orthorhombic Zn<sub>3</sub>MgSe<sub>3</sub>Te (space group Amm2), biaxially strained by +1.5% in the (001) plane by r²SCAN (remark: without LO-TO splitting) → highest optical phonon frequency at Γ 277 cm⁻¹
monoclinic SnCsCl<sub>2</sub>Br (space group Cm) by SOGGA (remark: without LO-TO splitting) → highest optical phonon frequency at Γ 90 cm⁻¹
AgInSn2 (space group P4/mmm), +4.5% shear strain between [100] and [001] by PET-OMat-S (machine-learned potential) (remark: without LO-TO splitting) → highest optical phonon frequency at Γ 114 cm⁻¹
CsCl-type ruthenium monosilicide (space group Pm-3m), shear strain of +1.12% between the [110] and [001] directions by HISS (remark: without LO-TO splitting) → highest optical phonon frequency at Γ 249 cm⁻¹
orthorhombic V<sub>2</sub>B<sub>3</sub> (space group Cmcm), +2% (001) biaxial strain, out-of-plane dimension fixed by MACE-MPA-0 (machine-learned potential) (remark: without LO-TO splitting) → highest optical phonon frequency at Γ 882 cm⁻¹
monoclinic InYGe<sub>2</sub>O<sub>7</sub> (space group C2), biaxially strained by -2% in the (001) plane by r²SCAN (remark: without LO-TO splitting) → highest optical phonon frequency at Γ 941 cm⁻¹
tetragonal Al<sub>3</sub>Co<sub>4</sub>Ge (space group P4/mmm), biaxially strained by -2% in the (001) plane by GGA-PBEsol (remark: without LO-TO splitting) → highest optical phonon frequency at Γ 403 cm⁻¹
rhombohedral In<sub>2</sub>AlGa<sub>2</sub>Sb<sub>5</sub> (space group R3m) by GGA-PBEsol (remark: without LO-TO splitting) → highest optical phonon frequency at Γ 311 cm⁻¹